a collision-limit estimate on PBE0-D3(BJ) run on gas-phase reaction ScCp2(NHtBu) → ScCp2 + NHtBu (remark: not checked against measurements) finished: log10 of an upper bound on the high-pressure rate constant in s⁻¹ at 200 °C = -15.9, log10 of an upper bound on the high-pressure rate constant in s⁻¹ at 300 °C = -9.5, log10 of an upper bound on the high-pressure rate constant in s⁻¹ at 400 °C = -5.0
a collision-limit estimate on PBE0-D3(BJ) run on gas-phase reaction Ta(NEt)(NEt2)3 → Ta(NEt)(NEt2)2 + NEt2 (remark: not checked against measurements) finished: log10 of an upper bound on the high-pressure rate constant in s⁻¹ at 200 °C = -19.6, log10 of an upper bound on the high-pressure rate constant in s⁻¹ at 300 °C = -12.5, log10 of an upper bound on the high-pressure rate constant in s⁻¹ at 400 °C = -7.6
a collision-limit estimate on CCSD(T)//PBE0-D3(BJ) run on the gas-phase reaction SiHEt3 → SiEt3 + H (remark: not checked against measurements) finished: log10 of an upper bound on the high-pressure rate constant in s⁻¹ at 200 °C = -26.6, log10 of an upper bound on the high-pressure rate constant in s⁻¹ at 300 °C = -19.0, log10 of an upper bound on the high-pressure rate constant in s⁻¹ at 400 °C = -13.6
a collision-limit estimate on ωB97M(2)//PBE0-D3(BJ) run on gas-phase reaction Si(OMe)3(iPr-amd) → Si(OMe)3 + iPr-amd, iPr-amd: N,N'-diisopropylacetamidinato (remark: not checked against measurements) finished: log10 of an upper bound on the high-pressure rate constant in s⁻¹ at 200 °C = -25.7, log10 of an upper bound on the high-pressure rate constant in s⁻¹ at 300 °C = -17.4, log10 of an upper bound on the high-pressure rate constant in s⁻¹ at 400 °C = -11.6
a collision-limit estimate on PBE0-D3(BJ) run on gas-phase reaction AsH2(OH) → AsH2 + OH (remark: not checked against measurements) finished: log10 of an upper bound on the high-pressure rate constant in s⁻¹ at 200 °C = -16.9, log10 of an upper bound on the high-pressure rate constant in s⁻¹ at 300 °C = -10.9, log10 of an upper bound on the high-pressure rate constant in s⁻¹ at 400 °C = -6.7
a collision-limit estimate on ωB97M(2)//PBE0-D3(BJ) run on gas-phase reaction SbMe2Et → SbMe2 + Et (remark: not checked against measurements) finished: log10 of an upper bound on the high-pressure rate constant in s⁻¹ at 200 °C = -7.3, log10 of an upper bound on the high-pressure rate constant in s⁻¹ at 300 °C = -2.7, log10 of an upper bound on the high-pressure rate constant in s⁻¹ at 400 °C = 0.6
a collision-limit estimate on ωB97M-V//PBE0-D3(BJ) run on gas-phase reaction ZrMe(NMe2)3 → ZrMe(NMe2)2 + NMe2 (remark: not checked against measurements) finished: log10 of an upper bound on the high-pressure rate constant in s⁻¹ at 200 °C = -21.6, log10 of an upper bound on the high-pressure rate constant in s⁻¹ at 300 °C = -14.3, log10 of an upper bound on the high-pressure rate constant in s⁻¹ at 400 °C = -9.2
a collision-limit estimate on r2SCAN-D4//PBE0-D3(BJ) run on gas-phase reaction Ag(hfac)(NH3) → Ag(hfac) + NH3, hfac: hexafluoroacetylacetonato (remark: not checked against measurements) finished: log10 of an upper bound on the high-pressure rate constant in s⁻¹ at 200 °C = 4.0, log10 of an upper bound on the high-pressure rate constant in s⁻¹ at 300 °C = 6.2, log10 of an upper bound on the high-pressure rate constant in s⁻¹ at 400 °C = 7.8
a collision-limit estimate on CCSD(T)//PBE0-D3(BJ) run on gas-phase reaction YCp3 → YCp2 + Cp (remark: not checked against measurements; the program warned about an electronic state) finished: log10 of an upper bound on the high-pressure rate constant in s⁻¹ at 200 °C = -23.4, log10 of an upper bound on the high-pressure rate constant in s⁻¹ at 300 °C = -15.6, log10 of an upper bound on the high-pressure rate constant in s⁻¹ at 400 °C = -10.2
a collision-limit estimate on PBE0-D3(BJ) run on the gas-phase reaction AlMe2(O2CH) → AlMe2 + O2CH (remark: not checked against measurements) finished: log10 of an upper bound on the high-pressure rate constant in s⁻¹ at 200 °C = -41.3, log10 of an upper bound on the high-pressure rate constant in s⁻¹ at 300 °C = -30.6, log10 of an upper bound on the high-pressure rate constant in s⁻¹ at 400 °C = -23.2
a collision-limit estimate on PBE0-D3(BJ) run on the gas-phase reaction [BiF3]2 → 2 BiF3 (remark: not checked against measurements) finished: log10 of an upper bound on the high-pressure rate constant in s⁻¹ at 200 °C = 9.7, log10 of an upper bound on the high-pressure rate constant in s⁻¹ at 300 °C = 11.1, log10 of an upper bound on the high-pressure rate constant in s⁻¹ at 400 °C = 12.1
a collision-limit estimate on CCSD(T)//PBE0-D3(BJ) run on gas-phase reaction ScCp2Et → ScCp2 + Et (remark: not checked against measurements) finished: log10 of an upper bound on the high-pressure rate constant in s⁻¹ at 200 °C = -8.3, log10 of an upper bound on the high-pressure rate constant in s⁻¹ at 300 °C = -3.3, log10 of an upper bound on the high-pressure rate constant in s⁻¹ at 400 °C = 0.1
a collision-limit estimate on CCSD(T)//PBE0-D3(BJ) run on the gas-phase reaction Mo(CO)5(CNMe) → Mo(CO)5 + CNMe, CNMe: methyl isocyanide (remark: not checked against measurements) finished: log10 of an upper bound on the high-pressure rate constant in s⁻¹ at 200 °C = -1.8, log10 of an upper bound on the high-pressure rate constant in s⁻¹ at 300 °C = 1.7, log10 of an upper bound on the high-pressure rate constant in s⁻¹ at 400 °C = 4.2
a collision-limit estimate on r2SCAN-D4//PBE0-D3(BJ) run on the gas-phase reaction WO2Br2 → WO2Br + Br (remark: not checked against measurements) finished: log10 of an upper bound on the high-pressure rate constant in s⁻¹ at 200 °C = -25.8, log10 of an upper bound on the high-pressure rate constant in s⁻¹ at 300 °C = -18.3, log10 of an upper bound on the high-pressure rate constant in s⁻¹ at 400 °C = -13.0
a collision-limit estimate on ωB97M(2)//PBE0-D3(BJ) run on gas-phase reaction Ca(tfac)2 → Ca(tfac) + tfac, tfac: trifluoroacetylacetonato (remark: not checked against measurements) finished: log10 of an upper bound on the high-pressure rate constant in s⁻¹ at 200 °C = -37.5, log10 of an upper bound on the high-pressure rate constant in s⁻¹ at 300 °C = -27.3, log10 of an upper bound on the high-pressure rate constant in s⁻¹ at 400 °C = -20.2
a collision-limit estimate on ωB97M(2)//PBE0-D3(BJ) run on the gas-phase reaction NbHCl4 → NbCl4 + H (remark: not checked against measurements) finished: log10 of an upper bound on the high-pressure rate constant in s⁻¹ at 200 °C = -4.2, log10 of an upper bound on the high-pressure rate constant in s⁻¹ at 300 °C = -0.6, log10 of an upper bound on the high-pressure rate constant in s⁻¹ at 400 °C = 1.9
a collision-limit estimate on ωB97M-V//PBE0-D3(BJ) run on gas-phase reaction MgCp(NiPr2) → MgCp + NiPr2 (remark: not checked against measurements) finished: log10 of an upper bound on the high-pressure rate constant in s⁻¹ at 200 °C = -15.3, log10 of an upper bound on the high-pressure rate constant in s⁻¹ at 300 °C = -9.4, log10 of an upper bound on the high-pressure rate constant in s⁻¹ at 400 °C = -5.2
a collision-limit estimate on PBE0-D3(BJ) run on gas-phase reaction HfF4(PMe3) → HfF4 + PMe3 (remark: not checked against measurements) finished: log10 of an upper bound on the high-pressure rate constant in s⁻¹ at 200 °C = 7.7, log10 of an upper bound on the high-pressure rate constant in s⁻¹ at 300 °C = 9.4, log10 of an upper bound on the high-pressure rate constant in s⁻¹ at 400 °C = 10.7
a collision-limit estimate on r2SCAN-D4//PBE0-D3(BJ) run on gas-phase reaction SiF3(dmae) → SiF3 + dmae, dmae: 2-dimethylaminoethoxo (remark: not checked against measurements) finished: log10 of an upper bound on the high-pressure rate constant in s⁻¹ at 200 °C = -33.1, log10 of an upper bound on the high-pressure rate constant in s⁻¹ at 300 °C = -23.7, log10 of an upper bound on the high-pressure rate constant in s⁻¹ at 400 °C = -17.1
a collision-limit estimate on ωB97M(2)//PBE0-D3(BJ) run on gas-phase reaction GeMe3(NHiPr) → GeMe3 + NHiPr (remark: not checked against measurements) finished: log10 of an upper bound on the high-pressure rate constant in s⁻¹ at 200 °C = -19.2, log10 of an upper bound on the high-pressure rate constant in s⁻¹ at 300 °C = -12.4, log10 of an upper bound on the high-pressure rate constant in s⁻¹ at 400 °C = -7.6
a collision-limit estimate on ωB97M(2)//PBE0-D3(BJ) run on gas-phase reaction Ru(vtms)(CO)4 → Ru(vtms)(CO)3 + CO, vtms: vinyltrimethylsilane (remark: not checked against measurements) finished: log10 of an upper bound on the high-pressure rate constant in s⁻¹ at 200 °C = 4.0, log10 of an upper bound on the high-pressure rate constant in s⁻¹ at 300 °C = 6.4, log10 of an upper bound on the high-pressure rate constant in s⁻¹ at 400 °C = 8.0
a collision-limit estimate on r2SCAN-D4//PBE0-D3(BJ) run on the gas-phase reaction PtMe2(cod) → PtMe2 + cod, cod: 1,5-cyclooctadiene (remark: not checked against measurements) finished: log10 of an upper bound on the high-pressure rate constant in s⁻¹ at 200 °C = -6.0, log10 of an upper bound on the high-pressure rate constant in s⁻¹ at 300 °C = -1.4, log10 of an upper bound on the high-pressure rate constant in s⁻¹ at 400 °C = 1.7
a collision-limit estimate on CCSD(T)//PBE0-D3(BJ) run on gas-phase reaction VOI3 → VOI2 + I (remark: not checked against measurements) finished: log10 of an upper bound on the high-pressure rate constant in s⁻¹ at 200 °C = -4.5, log10 of an upper bound on the high-pressure rate constant in s⁻¹ at 300 °C = -0.7, log10 of an upper bound on the high-pressure rate constant in s⁻¹ at 400 °C = 2.0
a collision-limit estimate on CCSD(T)//PBE0-D3(BJ) run on the gas-phase reaction ZrCl3(hmds) → ZrCl3 + hmds, hmds: bis(trimethylsilyl)amido (remark: not checked against measurements) finished: log10 of an upper bound on the high-pressure rate constant in s⁻¹ at 200 °C = -30.0, log10 of an upper bound on the high-pressure rate constant in s⁻¹ at 300 °C = -21.2, log10 of an upper bound on the high-pressure rate constant in s⁻¹ at 400 °C = -15.0